According to r2SCAN+rVV10, the band of the Hf-O stretch of OH bonded to Hf (mixed with the bend of OH bonded to Hf; the 2nd highest in wavenumber of 3 such; one mode per cell) at the reacting site before the step Hf-O-H* + AlMe3 → Hf-O-AlMe2* + CH4 (earlier: HfCl4 binds at O-H and loses Cl as HCl, then H2O replaces the grafted group's Cl with OH, releasing HCl (three times)) on hydroxylated α-cristobalite SiO₂(101) (single silanols, 4.9 OH/nm²) (computational cell 1.6 nm² in area) (remark: less sure, as it couples to atoms that were held) has a band composition (share of the assigned motion) of 51 %. At the r2SCAN on HSE06 geometries level, an arsenic-on-nitrogen substitution next to a calcium-on-gallium substitution in gallium nitride (charge +2, spin 1/2, about C1 symmetry, nucleus: Ga with 3 N at 1.88 to 1.89 Å, 2.79 Å from the atom with the most spin) shows a ⁶⁹Ga quadrupole coupling constant of 86.3 MHz and a ∫(ρ↑ − ρ↓) dV over the atom's Voronoi cell of 0.023 electrons. According to r2SCAN meta-GGA, an In atom (with a share of the trapped electrons; neighbours O at 2.08, 2.11, 2.45 and 2.55 Å; nearest metal Zn at 2.55 Å; 1.84 Å from the defect) at an O vacancy (charge 0; the missing O was bonded to 1 In and 2 Zn; nearest metals Zn at 1.7 Å, In at 1.8 Å, Zn at 2.3 Å, Zn at 3.4 Å and Zn at 3.5 Å) in amorphous In-Zn oxide (In:Zn = 1:1) (remark: such values missed their lab check, which had only other elements; a learned potential made the glass; the structure isn't a minimum in HSE06; the sign means little, as η is near 1) has a ¹¹⁵In C_Q of -412 MHz and a η (EFG) of 0.90. According to CCSD(T)//ωB97X-D3(BJ), the homogeneous gas-phase protolytic reaction between SiH(CH₃)₃ and HBr producing SiHBr(CH₃)₂ and CH₄ has a heat of reaction ΔH at 298 K of -103.8 kJ mol⁻¹. At the HSE06 on r2SCAN geometries level, a Ga atom (bonded to 4 O; 3.73 Å from the defect) at an O vacancy (charge +2; the missing O was bonded to 1 In, 2 Ga and 1 Zn; nearest metals Ga at 1.9 Å, Zn at 2.2 Å, In at 2.3 Å, Ga at 2.4 Å and Ga at 3.5 Å) in amorphous mixed oxide of indium, gallium and zinc in the atomic proportions 1:4:1 (remark: such values missed their lab check; a learned potential made the glass; includes a lasting rearrangement of the glass) shows a quadrupole interaction constant C_Q of the ⁷¹Ga nucleus of -19.8 MHz. At the harmonic transition-state theory on RPBE//rev-vdW-DF2 level, the reaction RhCp(CO)2* → Rh(cyclo[CCHCHCHCH])(CO)2* + H* on Rh(211) precovered with 7.3 CO per nm² (1.78 nm² cell) (remark: the barrier may be too high, as the path starts above the reactants' lowest state; may be too fast, as any rise to the separated fragments isn't counted) shows a log10 of the forward rate constant in s⁻¹ at 200 °C of 3.8, a log10 of the forward rate constant in s⁻¹ at 300 °C of 5.5, a log10 of the forward rate constant in s⁻¹ at 400 °C of 6.7 and a log10(reaction probability per collision from the gas) at 300 °C, site blocking by the layer ignored of -12.6. At the r2SCAN molecular dynamics level, one impact of a neutral 35 eV Ar atom on initially bare Si(100), with buckled dimers (p(2×2)), after adding 13.5 F per nm² (incident along the normal, on a line that passes 0.72 Å from F 1.0 Å above the top and 1.81 Å from Si 0.2 Å below the top, slab at 0 K, depths below the host's highest atom, negative above it) (remark: one trajectory, not a mean) shows a projectile's kinetic energy 1 fs into the simulation of 35.01 eV, a projectile's kinetic energy 6 fs into the simulation of 34.89 eV, a projectile's kinetic energy 11 fs into the simulation of 33.40 eV, a projectile's kinetic energy 16.4 fs into the simulation of 24.53 eV, a projectile's kinetic energy 18.8 fs into the simulation of 18.63 eV and a projectile's kinetic energy 23.3 fs into the simulation of 12.89 eV. At the HSE06 hybrid DFT level, a gallium-on-silicon substitution next to a vacancy on the silicon sublattice in zincblende Si₀.₅Ge₀.₅ (an ordered alloy, charge 0, spin 1/2, about C1 symmetry, nucleus: Si with 4 Ge at 2.39 to 2.43 Å, 5.95 Å from the atom with the most spin) (remark: the isotropic part lacks core polarization) shows a smallest-magnitude principal value of the ²⁹Si hyperfine tensor of -19.8 MHz, an intermediate-magnitude principal value of the ²⁹Si hyperfine tensor of -20.5 MHz and a silicon-29 hyperfine interaction along the principal axis of strongest coupling of -35.4 MHz. At the r2SCAN+rVV10 level, the reaction H* + H* → H2(g) (recombinative desorption) at two neighbouring top atoms (Ge-H and Sn-H) on H-terminated Ge(111) (slab model with a 1.25 nm² lateral cell) (remark: not checked against measurements) shows a reaction energy to the separated products of 1.21 eV, a ΔE(ads. products), pre-desorption reaction energy of 1.15 eV and a ΔE_des of the gaseous product of 0.07 eV. According to r2SCAN meta-GGA, an O atom (bonded to 3 In and 1 Ga; 2.86 Å from the defect) at an O vacancy holding two H (charge +2; as one H on metal and a hydroxyl; the missing O was bonded to 2 In and 2 Ga; nearest metals Ga at 1.9 Å, In at 2.2 Å, In at 2.3 Å, Ga at 3.3 Å and Ga at 3.5 Å) in amorphous ternary oxide containing indium and gallium in a mole ratio of 2 to 1 (remark: such values missed their lab check; a learned potential made the glass) has a NQCC C_Q for ¹⁷O of -3.29 MHz and a η (EFG) of 0.41. At the HSE06 on r2SCAN geometries level, F-43m ZnSe with [Sb_Se] = 1.4×10²¹ cm⁻³ (6.25% of Se sites) (periodic charge-neutral doping, pristine r2SCAN lattice constants, SOC not included) (remark: not checked against measurements; its carriers are neither clearly free nor bound; the valence band edge is ill-defined) shows a calculated mean energy of the minority-spin in-gap impurity band above the valence band maximum of 0.43 eV, a calculated offset from the valence band maximum to the lower edge of the minority-spin in-gap dopant band of 0.20 eV, a calculated in-gap impurity band (IB) upper edge for minority spin (VBM = 0) of 0.75 eV, a percentage occupancy of the spin-down (minority) impurity band in the gap of 67 %, a Sb character of the minority-spin in-gap impurity band of 42 % and a projection of the spin-down (minority) in-gap impurity band onto the atoms adjacent to Sb of 18 %. At the r2SCAN+rVV10 level, a regular As-As bond near the Al₂O₃/As-terminated GaAs(001) interface (1.0 Å into the GaAs from interface 1, the upper As-terminated (001) face of GaAs against Al2O3, total charge 0, reaction: among the atoms of As-As + HF, a step that breaks As-H and forms As-H) (remark: one path at one site in one model; a more direct path may be much lower; not checked against measurements) shows a relative energy of the transition state (zero: separated neutral site and HF gas molecule) of -0.64 eV.